Calculated properties

An O atom (bonded to 1 In and 2 Zn; 3.78 Å from the defect) at an O vacancy with one H 3.5 Å away (charge -1; as H on metal; the missing O was bonded to 2 In and 1 Zn; the metals nearest to the vacant site are In at 1.6 Å, Zn at 1.7 Å, Zn at 1.8 Å, In at 3.6 Å and Zn at 4.0 Å) in amorphous In-Ga-Zn-O (In:Ga:Zn = 2:1:2) was studied in r2SCAN (remark: not checked against measurements; a learned potential made the glass; metals trap two of the electrons, and in HSE06 such forms are almost never as stable as charge +1; without the cell's charged background, about 0.2 eV higher per unit of positive charge; with the core hole its sign may differ), where its initial-state O 1s binding-energy shift (relative to its element's mean in the defect-free film) equals -0.43 eV and its initial-state O 1s binding-energy shift (relative to the same atom without the defect) equals 0.07 eV. An O atom (bonded to 1 In and 2 Ga; 2.64 Å from the defect) at an O vacancy holding one H (charge -1; as H on metal; the missing O was bonded to 1 In and 2 Ga; nearest metals Ga at 1.6 Å, In at 1.7 Å, Ga at 2.2 Å, Ga at 3.3 Å and In at 3.4 Å) in amorphous In-Ga oxide (In:Ga = 1:5) was studied in r2SCAN (remark: not checked against measurements; a learned potential made the glass; metals trap two of the electrons, and in HSE06 such forms are almost never as stable as charge +1; includes a lasting rearrangement of the glass; without the cell's charged background, about 0.2 eV higher per unit of positive charge; with the core hole its sign may differ), where its initial-state O 1s binding-energy shift (relative to its element's mean in the defect-free film) equals 0.56 eV and its initial-state O 1s binding-energy shift (relative to the same atom without the defect) equals 0.02 eV. An O atom (bonded to 1 In and 2 Ga; 3.70 Å from the defect) at interstitial H (charge +1; as a hydroxyl; nearest metals In at 2.7 Å, In at 2.8 Å, In at 3.0 Å, Ga at 3.2 Å and Ga at 3.3 Å) in reduced-density amorphous InGaZnO<sub>4</sub> (ρ = 5.53 g cm⁻³) was studied in r2SCAN (remark: not checked against measurements; a learned potential made the glass; includes a lasting rearrangement of the glass; without the cell's charged background, about 0.2 eV higher per unit of positive charge; with the core hole its sign may differ), where its initial-state O 1s binding-energy shift (relative to its element's mean in the defect-free film) equals 0.40 eV and its initial-state O 1s binding-energy shift (relative to the same atom without the defect) equals -0.08 eV. An O atom (bonded to 2 Ga and 1 Zn; 3.40 Å from the defect) at an O vacancy (charge 0; the missing O was bonded to 1 Ga and 2 Zn; nearest metals Zn at 1.5 Å, Ga at 1.7 Å, Zn at 1.9 Å, Ga at 3.2 Å and In at 3.6 Å) in amorphous In-Ga-Zn-O (In:Ga:Zn = 1:4:1) was studied in r2SCAN (remark: not checked against measurements; a learned potential made the glass; includes a lasting rearrangement of the glass; with the core hole its sign may differ), where its initial-state O 1s binding-energy shift (relative to its element's mean in the defect-free film) equals 0.47 eV and its initial-state O 1s binding-energy shift (relative to the same atom without the defect) equals 0.22 eV. Within r2SCAN, an O atom (bonded to 2 In and 1 Ga; 1.64 Å from the defect) at interstitial H (charge -1; as a hydroxyl; nearest metals Ga at 2.3 Å, Ga at 2.4 Å, In at 2.8 Å, In at 3.0 Å and In at 3.1 Å) in amorphous InGaO_x (In/Ga = 3/1) (remark: not checked against measurements; a learned potential made the glass; it may ionize in a larger cell; metals trap two of the electrons, and in HSE06 such forms are almost never as stable as charge +1; without the cell's charged background, about 0.2 eV higher per unit of positive charge; with the core hole its sign may differ) is found to have an initial-state O 1s binding-energy shift (relative to its element's mean in the defect-free film) of 0.17 eV and an initial-state O 1s binding-energy shift (relative to the same atom without the defect) of 0.13 eV. Within r2SCAN, an O atom (bonded to 2 In and 1 Ga; 2.14 Å from the defect) at an O vacancy (charge +2; the missing O was bonded to 2 In and 1 Ga; nearest metals Ga at 2.0 Å, In at 2.0 Å, In at 2.5 Å, In at 3.4 Å and In at 3.4 Å) in amorphous In-Ga oxide (In:Ga = 2:1) (remark: not checked against measurements; a learned potential made the glass; without the cell's charged background, about 0.2 eV higher per unit of positive charge; with the core hole its sign may differ) is found to have an initial-state O 1s binding-energy shift (relative to its element's mean in the defect-free film) of 0.20 eV and an initial-state O 1s binding-energy shift (relative to the same atom without the defect) of 0.89 eV. Within r2SCAN, an O atom (bonded to 2 Ga and 1 Zn; 3.53 Å from the defect) at an O vacancy (charge 0; the missing O was bonded to 3 Ga; nearest metals Ga at 1.2 Å, Ga at 1.7 Å, Ga at 2.6 Å, Ga at 3.1 Å and Ga at 3.1 Å) in amorphous Ga-Zn oxide (Ga:Zn = 5:1) (remark: not checked against measurements; a learned potential made the glass; includes a lasting rearrangement of the glass; with the core hole its sign may differ) is found to have an initial-state O 1s binding-energy shift (relative to its element's mean in the defect-free film) of -0.64 eV and an initial-state O 1s binding-energy shift (relative to the same atom without the defect) of -0.61 eV. Within r2SCAN, an O atom (bonded to 1 Ga and 2 Zn; 3.45 Å from the defect) at an O vacancy with one H 2.1 Å away (charge +1; as H on metal; the missing O was bonded to 3 Ga; the metals nearest to the vacant site are Ga at 1.9 Å, Ga at 2.2 Å, Ga at 2.4 Å, Zn at 2.6 Å and Zn at 2.7 Å) in amorphous Ga-Zn oxide (Ga:Zn = 1:2) (remark: not checked against measurements; a learned potential made the glass; without the cell's charged background, about 0.2 eV higher per unit of positive charge; with the core hole its sign may differ) is found to have an initial-state O 1s binding-energy shift (relative to its element's mean in the defect-free film) of -0.31 eV and an initial-state O 1s binding-energy shift (relative to the same atom without the defect) of -0.30 eV. Within r2SCAN, an O atom (bonded to 1 In and 2 Ga; 2.92 Å from the defect) at interstitial H (charge -1; as a hydroxyl; nearest metals In at 2.4 Å, Ga at 2.5 Å, In at 2.5 Å, In at 2.6 Å and Zn at 2.7 Å) in amorphous In-Ga-Zn oxide (In:Ga:Zn = 4:1:1) (remark: not checked against measurements; a learned potential made the glass; it may ionize in a larger cell; metals trap two of the electrons, and in HSE06 such forms are almost never as stable as charge +1; includes a lasting rearrangement of the glass; without the cell's charged background, about 0.2 eV higher per unit of positive charge; with the core hole its sign may differ) is found to have an initial-state O 1s binding-energy shift (relative to its element's mean in the defect-free film) of 0.18 eV and an initial-state O 1s binding-energy shift (relative to the same atom without the defect) of 0.11 eV. An O atom (bonded to 2 In and 1 Ga; 3.20 Å from the defect) at interstitial H (charge +1; as a hydroxyl; nearest metals Ga at 2.2 Å, Ga at 2.4 Å, Ga at 2.7 Å, Ga at 2.7 Å and Ga at 2.8 Å) in amorphous InGaO_x (In/Ga = 1/2) was studied in r2SCAN (remark: not checked against measurements; a learned potential made the glass; includes a lasting rearrangement of the glass; without the cell's charged background, about 0.2 eV higher per unit of positive charge; with the core hole its sign may differ), where its initial-state O 1s binding-energy shift (relative to its element's mean in the defect-free film) equals -0.18 eV and its initial-state O 1s binding-energy shift (relative to the same atom without the defect) equals 0.17 eV. Within r2SCAN, an O atom (bonded to 1 In, 1 Ga and 1 Zn; to 1 In, 1 Ga and 2 Zn without the defect; 3.71 Å from the defect) at an O vacancy (charge 0; the missing O was bonded to 1 In, 1 Ga and 2 Zn; nearest metals Zn at 1.6 Å, Zn at 1.6 Å, In at 2.0 Å, Ga at 2.3 Å and Zn at 3.3 Å) in amorphous In-Ga-Zn-O (In:Ga:Zn = 2:1:3) (remark: not checked against measurements; a learned potential made the glass; with the core hole its sign may differ) is found to have an initial-state O 1s binding-energy shift (relative to its element's mean in the defect-free film) of -0.48 eV and an initial-state O 1s binding-energy shift (relative to the same atom without the defect) of -0.29 eV. Within r2SCAN, an O atom (neighbours Ga at 1.89 Å (which has 4 O), Ga at 1.89 Å (4 O), Zn at 2.09 Å (5 O), Zn at 2.16 Å (4 O)) in amorphous Ga-Zn oxide (Ga:Zn = 1:1) (defect-free, quenched sample 5) (remark: not checked against measurements; a learned potential made the glass) is found to have an initial-state O 1s binding-energy shift (relative to its element's mean in the defect-free film) of 0.54 eV. Within r2SCAN, an O atom (bonded to 4 Ga; 3.47 Å from the defect) at an O vacancy holding one H (charge +1; as H on metal; the missing O was bonded to 3 Ga; nearest metals Ga at 1.9 Å, Ga at 2.2 Å, Ga at 2.6 Å, Ga at 2.7 Å and Ga at 2.9 Å) in Ga<sub>2</sub>O<sub>3</sub> in the amorphous phase (remark: not checked against measurements; a learned potential made the glass; without the cell's charged background, about 0.2 eV higher per unit of positive charge; with the core hole its sign may differ) is found to have an initial-state O 1s binding-energy shift (relative to its element's mean in the defect-free film) of -0.11 eV and an initial-state O 1s binding-energy shift (relative to the same atom without the defect) of 0.00 eV. An O atom (bonded to 2 In and 2 Zn; 2.41 Å from the defect) at an O vacancy (charge +2; the missing O was bonded to 2 In and 2 Zn; nearest metals Zn at 2.4 Å, In at 2.5 Å, Zn at 2.7 Å, In at 2.8 Å and Zn at 2.9 Å) in amorphous InZnO_x (In/Zn = 1/1) was studied in r2SCAN (remark: not checked against measurements; a learned potential made the glass; without the cell's charged background, about 0.2 eV higher per unit of positive charge; with the core hole its sign may differ), where its initial-state O 1s binding-energy shift (relative to its element's mean in the defect-free film) equals 0.63 eV and its initial-state O 1s binding-energy shift (relative to the same atom without the defect) equals 0.31 eV. An O atom (bonded to 1 Ga and 2 Zn; 2.76 Å from the defect) at an O vacancy holding one H (charge -1; as H on metal; the missing O was bonded to 2 In and 1 Ga; nearest metals In at 1.6 Å, Ga at 2.4 Å, In at 2.4 Å, Ga at 2.8 Å and Zn at 3.1 Å) in amorphous In-Ga-Zn-O (In:Ga:Zn = 2:3:1) was studied in r2SCAN (remark: not checked against measurements; a learned potential made the glass; metals trap two of the electrons, and in HSE06 such forms are almost never as stable as charge +1; without the cell's charged background, about 0.2 eV higher per unit of positive charge; with the core hole its sign may differ), where its initial-state O 1s binding-energy shift (relative to its element's mean in the defect-free film) equals -0.38 eV and its initial-state O 1s binding-energy shift (relative to the same atom without the defect) equals -0.31 eV. An O atom (of a hydroxyl; neighbours Zn at 2.05 Å (which has 4 O), Zn at 2.10 Å (5 O), In at 2.30 Å (6 O); H at 0.969 Å; 0.97 Å from the defect) at interstitial H (charge +1; as a hydroxyl; nearest metals Zn at 2.4 Å, Zn at 2.5 Å, Zn at 2.6 Å, Zn at 2.7 Å and In at 2.7 Å) in amorphous InZnO_x (In/Zn = 1/2) was studied in r2SCAN (remark: not checked against measurements; a learned potential made the glass; without the cell's charged background, about 0.2 eV higher per unit of positive charge; with the core hole its sign may differ), where its initial-state O 1s binding-energy shift (relative to its element's mean in the defect-free film) equals 1.20 eV and its initial-state O 1s binding-energy shift (relative to the same atom without the defect) equals 1.69 eV.